## silanol-terminated SiO2 (α-cristobalite, (101) face) with 4.9 single ≡Si–OH sites per nm², C atom (bonded to 2 H, C and Ga; one of 3 alike) of intact adsorbed GaEt3, adsorption density 0.61 nm⁻²
r²SCAN ΔSCF on r²SCAN+rVV10 geometries results
remark: not checked against measurements
core-level C 1s binding-energy shift (relative to C bonded to 2 H, C and Ga in gaseous GaEt3): -0.66 eV
initial-state part of the C 1s shift (relative to C bonded to 2 H, C and Ga in gaseous GaEt3): -0.12 eV
final-state (screening) part of the C 1s shift (relative to C bonded to 2 H, C and Ga in gaseous GaEt3): -0.54 eV

## attack of HF2⁻, accompanied by NH4⁺, that cleaves the Ga–N bond of Ga(OH)2(H2O)-NHGa(OH)2(H2O) (a molecular model of GaN) in water, 3 additional explicit water molecules, 1 M preassociated etchant, incoming ligand binds to the metal first
PBE0-D3(BJ)/SMD//B3LYP-D4 results
remark: this method missed its lab check; the change with temperature is unreliable; the metal has fewer neighbors than in many solids, so may react far more easily than its film; the metal may hold too few waters; ωB97M-V's barriers on metals are below measured ones; forms with a further bridge, which can be much lower, were left out
log10 of the Eyring rate per bond in s⁻¹ (80 °C, 1 mol/L of preassociated etchant): 5.0

## gas-phase dissociative ionization e⁻ + ZnCl(StBu) → ZnCl + StBu⁺ (rearranged) + 2 e⁻
B2GP-PLYP-D3(BJ)//ωB97X-D3(BJ) results
remark: not checked against measurements
thermochemical threshold energy at 0 K: 9.73 eV

## bare (-111)-oriented monoclinic HfO2 surface, one impact of a neutral 25 eV Ar atom, incident along the normal, on a line that passes 0.80 Å from O 1.2 Å below the top and 1.59 Å from Hf 1.2 Å below the top, slab at 0 K
PBEsol on r²SCAN geometries results
remark: not checked against measurements; one trajectory, not a mean
lasting energy change (of the relaxed slab and whatever left it, at rest, over the untouched slab and the free projectile): 0.95 eV

## the gas-phase reaction SnHEt3 → SnHEt2 + Et
ωB97M(2)//PBE0-D3(BJ) results
bond dissociation enthalpy at 298 K: 275.9 kJ/mol

## bare Cu(111), reaction HfCp(NMe2)3 → Hf(C5H5)(NMe2)2* + NMe2* (HfCp(NMe2)3 = (cyclopentadienyl)tris(dimethylamido)hafnium) at a full inhibitor layer of trichloro(propyl)silane (bound by Si(nPr)Cl3 → SiC3H7Cl2* + Cl*; 2.0 per nm²), 1.48 nm² cell
optB88-vdW//r²SCAN+rVV10 results
remark: not checked against measurements; an unconfirmed saddle; the inhibitors move aside, over an unknown barrier
transition-state energy (relative to the separated reactants): 0.46 eV
activation barrier (from the adsorbed state): 1.52 eV
shift of the transition-state energy by the inhibitor (inhibited less uninhibited surface, each at its best site): 0.86 eV

## Σ7 (321)[-111] symmetric tilt grain boundary in bcc Mo, extension normal to the interface at 0 K, in-plane cell vectors frozen, 30-site bicrystal, minimum width 2.7 Å, interfaces 13 Å apart, 450 eV kinetic energy cutoff, strain relative to the solute-free bicrystal length, tensile stress positive
r2SCAN meta-GGA results
remark: not fully relaxed
normal stress (at 10.5% strain): 15.9 GPa
normal stress (at 12% strain): 15.0 GPa

## B absorbed interstitially just beneath the NiSi(111) surface with Ni/Si termination, axes b < a < c, 1.3 B atoms/nm², most stable site up to 2.15 Å deep
RPBE on rescaled rev-vdW-DF2 geometries results
remark: the same calculation in rev-vdW-DF2 missed its lab check on pure metals
absorption energy (B taken from gaseous BH3 minus 3/2 H2, negative if exothermic): 0.06 eV
energy relative to B on the surface: 0.86 eV

## SrTiO3 perovskite with 2 Nb on Ti sites and 1 strontium vacancy per 4 f.u., lowest-energy configuration found, zero stress, space group C2, pseudocubic axes a ≤ b ≤ c, single-domain response at 0 K and constant strain
r²SCAN+rVV10 with PBEsol's Born charges and ε∞ results
remark: this method missed its lab check; the cell is polar, so this may be a frozen ferroelectric's response; omits the quantum motion that keeps real SrTiO3 non-polar
permittivity between fields of ±1 MV/cm (along a): 207
polarization induced by 1 MV/cm (along a): 18.26 μC/cm²
energy density stored at 1 MV/cm (along a): 6.04 J/cm³

## amorphous InGaZnO4, O atom (bonded to 2 In, 1 Ga and 1 Zn; 3.75 Å from the defect) at an O vacancy (charge +2; the missing O was bonded to 1 Ga and 3 Zn; nearest metals Zn at 2.1 Å, Zn at 2.6 Å, Zn at 2.7 Å, Ga at 2.9 Å and In at 3.5 Å)
r2SCAN meta-GGA results
remark: such values missed their lab check; a learned potential made the glass
quadrupole coupling C_Q of ¹⁷O: 3.03 MHz
field-gradient asymmetry η: 0.19

## gaseous Ta(O)Me2, name: dimethyloxotantalum
CCSD(T)//ωB97X-D3(BJ) results
remark: not checked against measurements
vertical ionization energy: 7.72 eV
adiabatic ionization energy: 7.28 eV
vertical electron affinity: 1.01 eV
adiabatic electron affinity: 1.22 eV
anion vertical detachment energy: 1.31 eV

## H interstitial in 5:1:3 (In:Ga:Zn) amorphous In-Ga-Zn oxide, independent structural model 5 with 168 atoms
HISS + transition-state theory with r²SCAN prefactors results
remark: a learned potential made the glass; the activation energy is too high, to judge by measurements
activation energy of the defect's diffusivity (charge +1, 100 to 400 °C): 1.69 eV
log10 of the diffusivity's Arrhenius prefactor in cm²/s (charge +1, 100 to 400 °C): -0.1

## MgAlSi in Pnma, No. 62, (101) surface orientation, in-plane transport direction orthogonal to [010], no grain boundaries, purely diffuse surface scattering
r²SCAN + a Boltzmann size-effect model results
remark: not checked against measurements; its bulk resistivity comes from a calculation that missed its lab check
thin-film resistivity at 295 K (5 nm thick): 38.2 μΩ cm
thin-film resistivity at 295 K (10 nm thick): 29.7 μΩ cm
thin-film resistivity at 295 K (20 nm thick): 25.1 μΩ cm

## CH2C(O)CHCHCHCH* + O* → CHCHCHCHC(CH)O* + OH* step on the (211) surface of Ir
optB88-vdW//rev-vdW-DF2 results
remark: not checked against measurements
reaction energy (each species adsorbed separately): 0.08 eV

## wurtzite-structure AlN containing 16.7 at.% calcium and 16.7 at.% zirconium relative to total cations, (0001) layer biaxially strained by -2%, one Al32Ca8Zr8N48 quasirandom cell, no configurational averaging
r²SCAN+rVV10 results
mean Bader charge of Al: 2.49 e
mean Bader charge of Ca: 1.42 e
mean Bader charge of Zr: 2.25 e
mean Bader charge of N: -2.27 e

## SrTiO3 with the perovskite structure, (110) film, -1% epitaxial strain, C2/m structure, pseudocubic cell with a ≤ b
DFT-LDA results
remark: the same calculation in r2SCAN+rVV10 missed its lab check; functionals disagree on whether it's polar; r2SCAN+rVV10 missed a lab check of how strain shifts anatase's soft mode; omits the quantum motion that keeps real SrTiO3 non-polar
soft-mode frequency along a: 69 cm-1
soft-mode frequency along b: 69 cm-1
soft-mode frequency along c: 114 cm-1
soft-mode share of the ionic permittivity along a: 0.53
soft-mode share of the ionic permittivity along b: 0.61
soft-mode share of the ionic permittivity along c: 0.95

## hydroxylated monoclinic ZrO2(-111) surface (4.5 bridging OH/nm²), S atom (in C2H5S; bonded to C, and to Zr of the surface; accepting 2 H bonds from O) of reacted EtSH (split into C2H5S (on Zr) and H (on O)), adsorption density 0.75 nm⁻²
r²SCAN on r²SCAN+rVV10 geometries results
remark: other products may be lower
Bader charge of S (ground state): -0.61 e
Bader charge of S (with the core hole, counting its charge): -0.34 e
adsorbate's gain of Bader electrons with the core hole (which overstates the charge transfer): 0.31

## amorphous 1:2:1 indium-gallium-zinc oxide, O atom (bonded to 2 In, 1 Ga and 1 Zn; 2.74 Å from the defect) at an O vacancy holding two H (charge 0; as two H on metals; the missing O was bonded to 3 In; nearest metals In at 2.1 Å, In at 2.1 Å, In at 2.1 Å, Ga at 3.2 Å and Zn at 3.7 Å)
r2SCAN meta-GGA results
remark: not checked against measurements; a learned potential made the glass; with the core hole its sign may differ
initial-state O 1s binding-energy shift (relative to its element's mean in the defect-free film): -0.27 eV
initial-state O 1s binding-energy shift (relative to the same atom without the defect): -0.18 eV

## Ru in P63/mmc, S on Ru's site
r²SCAN + defect scattering theory results
residual resistivity in the dilute limit (averaged over directions): 9.45 μΩ cm per at.%
residual resistivity in the dilute limit (along a): 10.0 μΩ cm per at.%
residual resistivity in the dilute limit (along c): 8.34 μΩ cm per at.%

## bare (110) face of tungsten, reaction Hf(NEtMe)4 → Hf(NEtMe)3* + NEtMe* (Hf(NEtMe)4 = tetrakis(ethylmethylamido)hafnium) at a full inhibitor layer of ethanol (bound by EtOH → C2H5O* + ½ H2; 6.7 per nm²), lateral cell area 1.48 nm², under 10 Pa of gas
transition-state theory on optB88-vdW//r²SCAN+rVV10 results
remark: not checked against measurements; from a constrained structure, not a true saddle; the inhibitors move aside, over an unknown barrier; with estimated vibrations
log10 of the rate constant of the reaction from the adsorbed state in s⁻¹ (250 °C): -45.4

## β-Si3N4 in P6_3/m, No. 176, silicon vacancy defect (VSi), charge -1, spin 1/2, about C1 symmetry, nucleus: N with 1 N at 1.50 Å and 2 Si at 1.73 to 1.77 Å, part of the defect, 4.01 Å from the atom with the most spin
PBEsol on HSE06 geometries results
isotropic ¹⁴N hyperfine coupling a: -0.09 MHz
axial ¹⁴N hyperfine coupling b (A∥ = a + 2b): 0.07 MHz
quadrupole coupling eQVzz/h of ¹⁴N: 6.61 MHz
net spin on the atom (in its Voronoi cell): 0.000 electrons

## gas-phase dissociative ionization e⁻ + WCpH2 → WCpH⁺ + H + 2 e⁻
PBE0-D3(BJ)//ωB97X-D3(BJ) results
remark: not checked against measurements; a ground state's spin is unsure
thermochemical threshold energy at 0 K: 9.20 eV

## NiCl2(10-14) surface, reaction NiBr2* → Ni vacancy + NiBr2(g) at a top Ni atom (originally bonded to 5 Cl), lateral cell area of 1.44 nm²
RPBE//r²SCAN+rVV10 results
remark: not checked against measurements
desorption energy of the etch product: 1.24 eV

## 2H-MoSe2, nitrogen replacing selenium (NSe)
r²SCAN+rVV10 results
Bader charge of the N atom (defect charge 0): -1.17 e
Bader charge of the N atom (defect charge -1): -1.20 e

## Si in Fd-3m, 90° Shockley partial, Burgers vector 1/6⟨112⟩, line along ⟨110⟩, glide plane (111), core structure: glide set, with the single-period reconstruction, dipole array with cores 19 Å apart
r2SCAN meta-GGA results
remark: not checked against measurements
shortest Si-Si bond (at the core): 2.31 Å
longest Si-Si bond (at the core): 2.45 Å

## α-quartz GeO2, germanium vacancy defect (VGe), global-minimum configuration found for each charge state
DD-r²SCAN results
remark: depends on the cell's size; not checked against measurements
lowest principal value of the elastic dipole (positive if it expands the crystal) (charge 0): -22.0 eV
middle principal value of the elastic dipole (positive if it expands the crystal) (charge 0): 3.2 eV
highest principal value of the elastic dipole (positive if it expands the crystal) (charge 0): 7.3 eV

## gaseous TiCl3(SMe)⁻, doublet, anion of: trichloro(methanethiolato)titanium
ωB97X-D3(BJ) results
Hirshfeld charge on the Ti atom: 0.24 e
Hirshfeld charge on each Cl atom: -0.31 e
Hirshfeld charge on the methanethiolato ligand: -0.29 e
Hirshfeld spin population on the Ti atom: 0.89
Hirshfeld spin population on each Cl atom: 0.02
Hirshfeld spin population on the methanethiolato ligand: 0.03

## W2C in P-31m, interstitial Ti
RPBE on r²SCAN geometries results
remark: not checked against measurements
solution energy (against bulk Ti): 4.26 eV

## wurtzite-structure AlN with 33.3% of its cation sites occupied by Y, (0001) growth plane, +3% biaxial strain, one quasi-random Al32Y16N48 simulation cell, free of domain walls
DFT (PBEsol) results
remark: not checked against measurements
piezoelectric constant e33: 2.73 C/m²
piezoelectric constant e31: -0.64 C/m²
piezoelectric constant e15: -0.21 C/m²
piezoelectric constant e31,f of a clamped film: -2.34 C/m²

## adsorbate-free Si(001)-2×1 with one As atom on the nearest crystallographically similar top site not bonded to the site, reaction PH3(g) → PH2* + H* (dissociative adsorption) at the two atoms of one dimer (bare Si and bare Si), 2.36 nm² slab cell
rev-vdW-DF2//r²SCAN+rVV10 results
remark: not checked against measurements
reaction energy (from the separated reactants to the product): -2.20 eV

## Sc-substituted polar orthorhombic ZrO2 with Sc on 6.25% of cation sites, having compensating vacancies on 1.56% and uncompensated vacancies on 1.56% of its O sites, zero stress, single Zr30Sc2O62 SQS, homogeneous polarization switching via Pbcm, O ions crossing the cation planes
DFT-LDA results
remark: not checked against measurements
switching barrier: 126.9 meV per formula unit
energy of the reversed state relative to the start, with the dopants left in place: 10.5 meV per formula unit
spontaneous polarization (half the charge switched along c): 66.2 μC/cm²

## 3C-SiC (F-43m) with In on 1.56% of the Si sites (7.6×10²⁰ cm⁻³), periodic array of neutral dopants, at the undoped r2SCAN lattice, no spin-orbit coupling
LAK on r²SCAN geometries results
remark: not checked against measurements; its carriers are neither clearly free nor bound; the valence band edge is ill-defined
calculated mean energy of the majority-spin impurity band in the gap (above the valence band edge): 0.07 eV
calculated bottom of the majority-spin impurity band in the gap (above the valence band edge): 0.00 eV
calculated top of the majority-spin impurity band in the gap (above the valence band edge): 0.14 eV
filling of the majority-spin impurity band in the gap: 98 %
share on In of the majority-spin impurity band in the gap: 10 %
share on In's neighbors of the majority-spin impurity band in the gap: 25 %